* bare Co(0001), MoO2Cl2 adsorbed on a full inhibitor layer of butanal (bound by butanal → C4H7O* + ½ H2; 6.1 per nm²), less one molecule per cell,, 1.47 nm² cell: transition-state theory on optB88-vdW//r2SCAN+rVV10 (remark: not checked against measurements; it binds more strongly between the inhibitors; the reference layer relaxed to a lower form; with estimated vibrations) log10 of the rate coefficient for molecular desorption in s⁻¹ at 250 °C 12.8
* bare W(110) surface, reaction Mo(cht)(CO)3 → Mo(cht)(CO)2* + CO* (Mo(cht)(CO)3 = tricarbonyl(cycloheptatriene)molybdenum) at a full inhibitor layer of aniline (bound by aniline → C6H6N* + ½ H2; 2.7 per nm²), supercell area 1.48 nm², p_gas = 10 Pa: transition-state theory on optB88-vdW//r2SCAN+rVV10 (remark: not checked against measurements; from a constrained structure, not a true saddle; with estimated vibrations) Arrhenius activation energy of the surface reaction starting from the adsorbed state at 250 °C 0.10 eV, decadic logarithm of the rate coefficient in s⁻¹ for reaction out of the adsorbed state at 250 °C 8.8, log10 of the rate constant of the reverse reaction in s⁻¹ at 250 °C 3.8, log10(r_fwd / s⁻¹) per site at 250 °C, reverse reaction neglected 2.3
* wz-CoO(0001) with 5.7 bridging OH nm⁻², as a model of the native oxide on cobalt, reaction [C4H9O3P]H* + HfCl4 → [C4H9O3P]HfCl3* + HCl at a full inhibitor layer of butylphosphonic acid (bound by BuPO3H2 → PC4H10O3* + H*; 2.8 per nm²), supercell area 1.40 nm², p_gas = 10 Pa: transition-state theory on rev-vdW-DF2//r2SCAN+rVV10 (remark: not checked against measurements; a chelated product may be lower; the rate leaves out the wait in a deeper state, so may be far too fast; this method nearly closes the oxide's gap; with estimated vibrations) activation energy from the local Arrhenius slope for gaseous product desorption at 250 °C 0.38 eV, log10 k in s⁻¹ for the product desorption step at 250 °C 12.2
* bare Pt(111), reaction C6H17N2Si* + H2O → SiMe2(NMe2)2 + OH* at a full inhibitor layer of bis(dimethylamino)dimethylsilane (bound by SiMe2(NMe2)2 → SiC6H17N2* + ½ H2; 1.2 per nm²), 1.67 nm² cell: rev-vdW-DF2//r2SCAN+rVV10 (remark: r2SCAN+rVV10 missed its lab check on layers' densities and losses) surface reaction barrier starting from the adsorbed state 1.75 eV, transition-state energy referenced to the reactants at infinite separation 1.29 eV, adsorbed-product state energy with respect to the isolated reactants 0.47 eV, net reaction energy with reactants and products at infinite separation 1.69 eV, byproduct desorption energy, E_des 1.23 eV
* bare Ru(0001), H2 adsorbed on a full inhibitor layer of diethyl sulfide (bound by Et2S → C2H5S* + C2H5*; 2.5 per nm²), 1.57 nm² cell: r2SCAN+rVV10 (remark: a bond of the adsorbed molecule is much longer than in the gas; the reference surface relaxed to a lower form) shortest distance from the molecule's H to the surface's Ru 1.70 Å, adsorption-induced strain of the molecule's most stretched H–H bond 28 %, net Bader charge of the adsorbed molecule -0.10 e
* TiN (100), bare, reaction [C2H6N]* + WCl5 → Cl* + [C2H6N]WCl4* at a full inhibitor layer of bis(dimethylamino)dimethylsilane (bound by SiMe2(NMe2)2 → SiC4H12N* + C2H6N*; 1.1 per nm²), supercell area 1.78 nm², p_gas = 10 Pa: transition-state theory on rev-vdW-DF2//r2SCAN+rVV10 (remark: not checked against measurements; from a constrained structure, not a true saddle; in the adsorbed product the ligand only bridges to the surface; its electronic state is in doubt; no saddle was found; other bonds change too; with estimated vibrations) log10(net TOF / s⁻¹) at 250 °C, without competing reactions 4.1, log10(net TOF / s⁻¹) at 400 °C, without competing reactions 4.0, log10(net TOF / s⁻¹) at 550 °C, without competing reactions 4.0
* amorphous HfO2 with 6.7 OH/nm², reaction O-H* + HfCl4 → O-HfCl3* + HCl at a full inhibitor layer of imidazole (bound by imidazole + OH* → C3H3N2* + H2O; 3.3 per nm²), supercell area 1.19 nm², p_gas = 10 Pa: transition-state theory on ωB97M-V//r2SCAN+rVV10 (remark: not checked against measurements; an unconfirmed saddle; one patch of a glass that a learned potential made; with estimated vibrations) Arrhenius activation energy of the surface reaction starting from the adsorbed state at 250 °C 1.12 eV, decadic logarithm of the rate coefficient in s⁻¹ for reaction out of the adsorbed state at 250 °C 2.4, log10 of the rate constant of the reverse reaction in s⁻¹ at 250 °C 10.4
* (0001)-oriented hexagonal La2O3 with a hydroxyl-terminated surface carrying 10.0 OH sites per nm², reaction O-H* + Hf(NMe2)4 → O-Hf(NMe2)3* + HNMe2 (Hf(NMe2)4 = tetrakis(dimethylamido)hafnium) at a full inhibitor layer of aniline (bound by aniline + OH* → C6H6N* + H2O; 3.3 per nm²), less one molecule per cell,, 1.20 nm² periodic slab model: r2SCAN+rVV10 (remark: not checked against measurements; the slab has a lower form; the surface has many forms, and lower ones may exist) transition-state energy referenced to the reactants at infinite separation 0.15 eV, surface reaction barrier starting from the adsorbed state 1.08 eV, change in transition-state energy due to the inhibitor (inhibited − uninhibited, most favorable site on each) 1.88 eV, adsorbed-product state energy with respect to the isolated reactants -0.83 eV, net reaction energy with reactants and products at infinite separation -0.94 eV
* bare Cu(111) surface, (benzene)(1,3-cyclohexadiene)ruthenium adsorbed on a full inhibitor layer of aniline (bound by aniline → C6H6N* + ½ H2; 5.4 per nm²), less one molecule per cell,, 1.48 nm² periodic slab model: r2SCAN+rVV10 (remark: not checked against measurements) E_ads of the molecule (negative = bound) -0.69 eV
* amorphous TiO2 with 4.1 OH per nm², carrying the product of O-H* + Ru(cymene)(chd) → O-Ru(cymene)(chd·H)*, reaction Ru(cymene)(chd·H)* + H2 → Ru(chd·H)(H2)* + cymene (with the co-reactant's H-H bond parted), 1.46 nm² cell, gas at 10 Pa: transition-state theory on rev-vdW-DF2//r2SCAN+rVV10 (remark: not checked against measurements; a lower path may exist; an approximate top, which may be no true saddle; one patch of a glass that a learned potential made; with estimated vibrations) decadic logarithm of the rate coefficient in s⁻¹ for reaction out of the adsorbed state at 250 °C -5.1
* amorphous SiO2 with 4.1 OH/nm², reaction O-H* + MoO2Cl2 → O-MoO2Cl* + HCl at a full inhibitor layer of (dimethylamino)dimethyl(3,3,3-trifluoropropyl)silane (bound by SiMe2(C2H4CF3)(NMe2) + H* → SiC5H10F3* + C2H7N; 2.1 per nm²), 1.45 nm² periodic slab model: HSE06-D3(BJ)//r2SCAN+rVV10 (remark: not checked against measurements; one patch of a glass that a learned potential made; the slab has a lower form) adsorbed-product state energy with respect to the isolated reactants 0.15 eV, net reaction energy with reactants and products at infinite separation 0.43 eV
* bare Mo(110), H2 adsorbed on a full inhibitor layer of trimethoxy(propyl)silane (bound by Si(nPr)(OMe)3 → SiC5H13O2* + CH2O* + ½ H2; 2.0 per nm²), 1.54 nm² cell, gas at 10 Pa: transition-state theory on rev-vdW-DF2//r2SCAN+rVV10 (remark: r2SCAN+rVV10 missed its lab check on layers' densities and losses) log10 of the equilibrium fractional coverage by the intact molecule at 250 °C, ignoring reactions -6.5
* NiAl (110), bare, reaction BuSH → SH* + C4H9* (BuSH = butanethiol), 0.92 nm² periodic slab model: optB88-vdW//r2SCAN+rVV10 (remark: not checked against measurements) reaction energy from the separated reactants to the adsorbed products, with the surface annealed -0.92 eV
* uncovered cubic TaN(100) in a distorted form, reaction Hf(NMe2)4 → C8H23HfN4* + H* (by C-H scission, on the surface's metal atoms; Hf(NMe2)4 = tetrakis(dimethylamido)hafnium) at a full inhibitor layer of ethanol (bound by EtOH → C2H5O* + ½ H2; 7.8 per nm²), 1.54 nm² periodic slab model: rev-vdW-DF2//r2SCAN+rVV10 (remark: not checked against measurements; from a constrained structure, not a true saddle; its electronic state is in doubt; the ideal slab's distortion is peculiar to this cell) transition-state energy referenced to the reactants at infinite separation 4.63 eV, surface reaction barrier starting from the adsorbed state 5.13 eV, change in transition-state energy due to the inhibitor (inhibited − uninhibited, most favorable site on each) 7.46 eV
* amorphous Al2O3 with 7.2 OH/nm², reaction acetone → acetone* (bound by its C and its O, with one of the surface's OH pulled off it and onto the C in the product's settled form), supercell area 1.11 nm², p_gas = 10 Pa: transition-state theory on ωB97M-V//r2SCAN+rVV10 (remark: r2SCAN+rVV10 missed its lab check on sticking probabilities; a lower path may exist; includes a surface proton's move; one patch of a glass that a learned potential made; the product can fall back, so it assumes a further step that takes 1 s; the slab has a lower form) log10(net TOF / s⁻¹) at 150 °C, without competing reactions -7.1, log10(net TOF / s⁻¹) at 250 °C, without competing reactions -8.7, log10(net TOF / s⁻¹) at 350 °C, without competing reactions -9.7, log10(net TOF / s⁻¹) at 450 °C, without competing reactions -10.5
* amorphous WO3 with 4.1 OH per nm² (a model of tungsten's native oxide), carrying the product of O-H* + Ru(EtCp)(NC4H4) → O-Ru(EtCp)* + pyrrole, reaction Ru(EtCp)* + H2 → RuH* + EtCpH, supercell area 1.46 nm², p_gas = 10 Pa: transition-state theory on optB88-vdW//r2SCAN+rVV10 (remark: not checked against measurements; a structure isn't fully relaxed; one patch of a glass that a learned potential made; the reference surface relaxed to a lower form; with estimated vibrations) activation energy from the local Arrhenius slope for gaseous product desorption at 250 °C 3.26 eV, log10 k in s⁻¹ for the product desorption step at 250 °C -12.5
* hydroxylated rutile SnO2 (110) slab with 4.7 terminal OH/nm² and 4.7 bridging OH/nm², tricarbonyl(2,3-dimethylbutadiene)ruthenium adsorbed, 1.29 nm² periodic slab model: transition-state theory on r2SCAN+rVV10 (remark: not checked against measurements; sensitive to the slab's thickness) molecular desorption activation energy from the local Arrhenius slope at 250 °C 0.55 eV, log₁₀ of the Arrhenius prefactor for desorption of the intact molecule, in s⁻¹, at 250 °C 17.7, log10 of the rate coefficient for molecular desorption in s⁻¹ at 150 °C 11.0, log10 of the rate coefficient for molecular desorption in s⁻¹ at 250 °C 12.3
* hydroxylated (0001) surface of wurtzite ZnO with 5.6 bridging OH groups per nm², reaction [C4H9S]* + HfCl4 → Cl* + [C4H9S]HfCl3* at a full inhibitor layer of butanethiol (bound by BuSH + OH* → C4H9S* + H2O; 5.5 per nm²), supercell area 1.44 nm², p_gas = 10 Pa: transition-state theory on HSE06-D3(BJ)//r2SCAN+rVV10 (remark: not checked against measurements; from a constrained structure, not a true saddle; in the adsorbed product the ligand only bridges to the surface; other bonds change too; the polar slab has an unscreened field; the product can fall back, so it assumes a further step that takes 1 s; the top may be a constrained point on the way into the layer; the top of the way in, as none of the reaction's own was located; with estimated vibrations) log10(net TOF / s⁻¹) at 150 °C, without competing reactions -22.5, log10(net TOF / s⁻¹) at 250 °C, without competing reactions -18.4, log10(net TOF / s⁻¹) at 350 °C, without competing reactions -16.3
* Ge(100)-(2×1) with two H per dimer, one on each dimer atom, reaction Si2H6 → SiH3* + SiH3*, supercell area 1.28 nm², p_gas = 10 Pa: transition-state theory on optB88-vdW//r2SCAN+rVV10 (remark: r2SCAN+rVV10 missed its lab check on sticking probabilities; a lower path may exist; the product can fall back, so it assumes a further step that takes 1 s; with estimated vibrations) log10(net TOF / s⁻¹) at 150 °C, without competing reactions -23.7, log10(net TOF / s⁻¹) at 250 °C, without competing reactions -21.4, log10(net TOF / s⁻¹) at 350 °C, without competing reactions -19.8, log10(net TOF / s⁻¹) at 450 °C, without competing reactions -18.6
* hydroxylated monoclinic ZrO2(-111), with 4.5 bridging OH per nm², carrying the product of O-H* + Ru(dmpd)2 → O-Ru(dmpd)* + Hdmpd, reaction Ru(dmpd)* + H2 → RuH* + Hdmpd, 1.33 nm² periodic slab model: r2SCAN+rVV10 (remark: not checked against measurements; the precursor's own reaction is doubtful) transition-state energy referenced to the reactants at infinite separation 0.44 eV, adsorbed-product state energy with respect to the isolated reactants 0.09 eV, overall energy change from isolated reactants to isolated products (with annealing of the surface) 3.01 eV
* NH2/NH-terminated amorphous Si3N4 (4.3 NH2/nm², 4.3 NH/nm²), reaction N-H* + Hf(NMe2)4 → N-Hf(NMe2)3* + HNMe2 (Hf(NMe2)4 = tetrakis(dimethylamido)hafnium) at a full inhibitor layer of (3-aminopropyl)triethoxysilane (bound by APTES → SiC9H22NO3* + H*; 1.7 per nm²), 1.16 nm² periodic slab model: r2SCAN+rVV10 (remark: an unconfirmed saddle; one patch of a glass that a learned potential made; the reference layer relaxed to a lower form; the slab has a lower form) Bader charge of the reacting H atom at the transition state 0.48 e, Bader charge of the reacting Hf atom at the transition state 2.51 e
* Si0.5Ge0.5(100)-(2×1), with one H on each dimer atom, reaction MoCl5 → MoCl5* (in which the surface's Si-Ge bond parts), 1.22 nm² cell: HSE06-D3(BJ)//r2SCAN+rVV10 (remark: not checked against measurements; one random arrangement of the alloy; other bonds change too) adsorbed-product state energy with respect to the isolated reactants -0.99 eV